Computed values

When the (001) surface of CaPdBN (space group P4/nmm) (top layer CaN, then B) is calculated with r²SCAN, the WF is 1.87 eV.